Computed values

When BaNi4Ga6 (space group P-6m2) is calculated with DFT (r2SCAN), the plasma frequency ω_p is 4.59 eV, the square root of the mean-square Fermi velocity is 5.92 ×10⁵ m/s, the bulk resistivity × electron mean free path is 14.9 ×10⁻¹⁶ Ω m², the plasma frequency along the direction where it is lowest is 3.16 eV, the max. plasma freq. is 6.58 eV and the ρλ product along the best axis is 7.64 ×10⁻¹⁶ Ω m². When tetragonal PtNi4Sc5 (space group P4/mmm) is calculated with DFT (r2SCAN), the nearest-neighbour Sc–Ni distance is 2.73 angstrom and the nearest-neighbour Sc–Pt distance is 2.82 angstrom. We ran r2SCAN+rVV10 on Sb2P4O13 (space group C2/c) and found that its m*_DOS,h is 6.7 m0, its effective valence band density of states (300 K) is 4.3e+20 cm^-3 and its ΔE(VB1–VB2) is 0.00 eV. When monoclinic ZnLi4TeO6 (space group C2) is calculated with DFT (r2SCAN), the mean Li Bader volume is 3.0 Å3, the mean Zn Bader volume is 8.6 Å3, the mean Te Bader volume is 8.3 Å3 and the mean O Bader volume is 13.8 Å3.